Calculated properties

Crystal & System & Method & Remark & C 1s binding energy shift relative to C bonded to 3 H and C in gas-phase ethanethiol [eV] \\
\hline
a-SiO$_{2}$ (4.1 OH/nm²) & C atom (in C2H5S; bonded to 3 H and C) of the adsorbed product of the step OH* + EtSH → SEt* + H2O, areal coverage of 0.69 per square nanometer & HSE06 ΔSCF on r²SCAN+rVV10 geometries & not checked against measurements; one small patch, and a learned potential made the glass; the surface is metastable, as it has a lower form; the product may have lower forms & -0.49 \\